DFT results

compound; symmetry; theory; modulus of rigidity (G) [GPa]; elastic modulus [GPa]
HoNiCu4; P-6m2; GGA-PBEsol; 61; 159
NiLaSi2; #63; r²SCAN; 71; 177